compound; symmetry; method; result
C6H4N2O7; P21; r2SCAN+rVV10; "mean Bader charge on carbon atoms 0.50 e; mean Bader charge on hydrogen atoms 0.53 e; mean Bader charge on oxygen atoms -0.80 e; mean Bader charge on nitrogen atoms 0.26 e"
TaNb14Zn; P4/mmm; DFT-r2SCAN; "mean Bader charge on tantalum atoms -0.13 e; mean Bader charge on niobium atoms 0.06 e; mean Bader charge on zinc atoms -0.73 e"
SrMgPdGe2; I-4m2; DFT-r2SCAN; "mean Bader charge on strontium atoms 1.37 e; mean Bader charge on magnesium atoms 1.56 e; mean Bader charge on palladium atoms -0.84 e; mean Bader charge on germanium atoms -1.04 e"
RbHg2RuBr8; P-1; r2SCAN+rVV10; "mean Bader charge on rubidium atoms 0.88 e; mean Bader charge on mercury atoms 0.71 e; mean Bader charge on ruthenium atoms 0.94 e; mean Bader charge on bromine atoms -0.40 e"
LaMg9Al3; C2/m; DFT-r2SCAN; "mean Bader charge on lanthanum atoms 1.08 e; mean Bader charge on magnesium atoms 1.08 e; mean Bader charge on aluminum atoms -3.37 e"
In4Br7; R-3m; r2SCAN+rVV10; "mean Bader charge on indium atoms 1.03 e; mean Bader charge on bromine atoms -0.59 e"
Sr2Au4ZnGe3; P-4m2; DFT-r2SCAN; "mean Bader charge on strontium atoms 1.44 e; mean Bader charge on gold atoms -0.88 e; mean Bader charge on zinc atoms 0.36 e; mean Bader charge on germanium atoms 0.09 e"
Ni4Rh4Ga; I4/mmm; DFT-r2SCAN; "mean Bader charge on nickel atoms 0.10 e; mean Bader charge on rhodium atoms -0.24 e; mean Bader charge on gallium atoms 0.55 e"
IrPSe; Pmn21; DFT-r2SCAN; "mean Bader charge on iridium atoms 0.05 e; mean Bader charge on phosphorus atoms 0.18 e; mean Bader charge on selenium atoms -0.24 e"
BaSn2Bi; Cmcm; r2SCAN+rVV10; "mean Bader charge on barium atoms 1.28 e; mean Bader charge on tin atoms -0.39 e; mean Bader charge on bismuth atoms -0.51 e"
BaRhPdAs2; I-4m2; DFT-r2SCAN; "mean Bader charge on barium atoms 1.34 e; mean Bader charge on rhodium atoms -0.27 e; mean Bader charge on palladium atoms -0.26 e; mean Bader charge on arsenic atoms -0.40 e"
(C4H10O2N)Cl·H2O; P1; r2SCAN+rVV10; "mean Bader charge on carbon atoms 0.59 e; mean Bader charge on hydrogen atoms 0.26 e; mean Bader charge on oxygen atoms -1.21 e; mean Bader charge on nitrogen atoms -1.14 e; mean Bader charge on chlorine atoms -0.77 e"
La2Ir4CuP3; P-4m2; DFT-r2SCAN; "mean Bader charge on lanthanum atoms 1.62 e; mean Bader charge on iridium atoms -0.65 e; mean Bader charge on copper atoms 0.14 e; mean Bader charge on phosphorus atoms -0.26 e"
K2CuCrSe4; Fddd; r2SCAN+rVV10; "mean Bader charge on potassium atoms 0.82 e; mean Bader charge on copper atoms 0.41 e; mean Bader charge on chromium atoms 1.14 e; mean Bader charge on selenium atoms -0.80 e"
W2Ir3Ga; P4/mmm; DFT-r2SCAN; "mean Bader charge on tungsten atoms 0.98 e; mean Bader charge on iridium atoms -0.90 e; mean Bader charge on gallium atoms 0.75 e"
Sc5Rh2Pt; I4/mcm; DFT-r2SCAN; "mean Bader charge on scandium atoms 1.46 e; mean Bader charge on rhodium atoms -2.10 e; mean Bader charge on platinum atoms -3.08 e"
BaZn2AlSi; Imm2; DFT-r2SCAN; "mean Bader charge on barium atoms 1.18 e; mean Bader charge on zinc atoms -0.34 e; mean Bader charge on aluminum atoms 0.96 e; mean Bader charge on silicon atoms -1.47 e"
YbRu3B2; P6/mmm; DFT-r2SCAN; "mean Bader charge on ytterbium atoms 1.45 e; mean Bader charge on ruthenium atoms -0.29 e; mean Bader charge on boron atoms -0.29 e"
Ac3OsBr3; P21/m; r2SCAN+rVV10; "mean Bader charge on actinium atoms 1.61 e; mean Bader charge on osmium atoms -2.42 e; mean Bader charge on bromine atoms -0.81 e"
HfPd6Au2; P42/mnm; DFT-r2SCAN; "mean Bader charge on hafnium atoms 1.93 e; mean Bader charge on palladium atoms -0.19 e; mean Bader charge on gold atoms -0.40 e"
LaIn2GaBr6; R3; r2SCAN+rVV10; "mean Bader charge on lanthanum atoms 1.99 e; mean Bader charge on indium atoms 0.75 e; mean Bader charge on gallium atoms 0.70 e; mean Bader charge on bromine atoms -0.70 e"
Ba6AuZn5; Cmmm; DFT-r2SCAN; "mean Bader charge on barium atoms 1.08 e; mean Bader charge on gold atoms -1.39 e; mean Bader charge on zinc atoms -1.02 e"
AgCu2TeSe; P21/m; DFT-r2SCAN; "mean Bader charge on silver atoms 0.23 e; mean Bader charge on copper atoms 0.33 e; mean Bader charge on tellurium atoms -0.29 e; mean Bader charge on selenium atoms -0.59 e"
Sr8N4S; F-43m; r2SCAN+rVV10; "mean Bader charge on strontium atoms 1.31 e; mean Bader charge on nitrogen atoms -2.04 e; mean Bader charge on sulfur atoms -1.61 e"
C16H14N4NiO6S4; P-1; r2SCAN+rVV10; "mean Bader charge on nickel atoms 0.58 e; mean Bader charge on carbon atoms 0.53 e; mean Bader charge on oxygen atoms -1.21 e; mean Bader charge on nitrogen atoms -1.35 e; mean Bader charge on hydrogen atoms 0.30 e; mean Bader charge on sulfur atoms -0.15 e"
Ba2Sn(OH)8; P21/c; DFT-r2SCAN; "mean Bader charge on barium atoms 1.66 e; mean Bader charge on tin atoms 2.59 e; mean Bader charge on oxygen atoms -1.32 e; mean Bader charge on hydrogen atoms 0.58 e"
Sc4Ni2Ru; R-3m; DFT-r2SCAN; "mean Bader charge on scandium atoms 1.41 e; mean Bader charge on nickel atoms -1.92 e; mean Bader charge on ruthenium atoms -1.81 e"
Nb14MoZn; P4/mmm; DFT-r2SCAN; "mean Bader charge on niobium atoms 0.10 e; mean Bader charge on molybdenum atoms -0.66 e; mean Bader charge on zinc atoms -0.71 e"
MgMnCu4Al2; I41/amd; DFT-r2SCAN; "mean Bader charge on magnesium atoms 1.60 e; mean Bader charge on manganese atoms 0.59 e; mean Bader charge on copper atoms -1.13 e; mean Bader charge on aluminum atoms 1.17 e"
YAuAl3; I4mm; DFT-r2SCAN; "mean Bader charge on yttrium atoms 1.67 e; mean Bader charge on gold atoms -3.30 e; mean Bader charge on aluminum atoms 0.54 e"
YF3; Cmcm; DFT-r2SCAN; "mean Bader charge on yttrium atoms 2.43 e; mean Bader charge on fluorine atoms -0.81 e"
CaZn2(O2)(PO4)2; C2/c; DFT-r2SCAN; "mean Bader charge on calcium atoms 1.68 e; mean Bader charge on zinc atoms 1.40 e; mean Bader charge on phosphorus atoms 3.88 e; mean Bader charge on oxygen atoms -1.22 e"